Sn6SSe4Te (P3m1); DFT (PBEsol); E_f -0.42 eV per atom